Calculations on Ce-doped monoclinic HfO$_{2}$ (P21/c, 12.5% of cation sites) with the dopants successively filling adjacent cation planes perpendicular to the a axis of the polar phase (relaxed lattice, Hf$_{28}$Ce$_{4}$O$_{64}$ simulation cell) with LDA (remark: not checked against measurements) yield an energy relative to the polar Pca21 phase of -28.3 meV per formula unit. With r2SCAN, we obtain for ZrO$_{2}$ in the tetragonal P42/nmc phase with 6.25% germanium substitution on the cation sublattice (σ = 0, single SQS configuration, Zr$_{30}$Ge$_{2}$O$_{64}$) (remark: the same calculation in r2SCAN+rVV10 missed its lab check) an energy relative to the polar Pca21 phase of -14.9 meV per formula unit.